Q: What does PBE+D3(BJ) give for Mo4Se7S (space group R3m)?
A: The formation energy referenced to the R3m phases of MoS2 and MoSe2 is 0.824 meV per atom.